First-principles data

DFT (PBEsol) run on W in Im-3m, randomly placed Ga atoms on W sites, 12.0 per 100 lattice sites finished: typical Ga–Ga nearest-neighbor distance = 2.98 angstrom, typical interatomic distance from gallium to the closest tungsten atom = 2.71 angstrom, typical W–W nearest-neighbor distance = 2.68 angstrom